First-principles data

[RPBE//rev-vdW-DF2] cyclo[C(CH2CH3)CH2CHCHCHCH] adsorbed on Ru(0001) (remark: the same calculation in rev-vdW-DF2 missed its lab check): E_form using CH4 gas and H2 gas as references = 8.21 eV
[r2SCAN ΔSCF on r2SCAN+rVV10 geometries] hydroxylated α-Al2O3(0001), with 15.3 bridging OH per nm², C atom (bonded to 3 H and Al) of intact adsorbed AlMeCl2, coverage 0.73 per nm² (remark: its lab check passed, but had no case like this): C 1s core-electron binding energy (CEBE) from the adsorbate-free substrate's vacuum level on a scale anchored to one measured line = 287.77 eV
[RPBE//rev-vdW-DF2] the reaction Al(C2H5)3Cl* + Rh(PF3)2* → Al(C2H5)2Cl* + Rh(C2H5)(PF3)2* on Al/Rh-terminated RhAl(110) (remark: this method puts whole depositions too far uphill): reaction energy at infinite separation of the adsorbed species = -0.02 eV
[PBEsol ΔSCF on r2SCAN+rVV10 geometries] uncovered (110) face of molybdenum, C atom (bonded to 2 H, C and S) of intact adsorbed BuSH, coverage 0.89 per nm² (remark: its lab check passed, but had no case like this; at best metastable, as a reacted form is lower): E_B(C 1s) (E_F = 0, calibrated to one experimental line) = 285.09 eV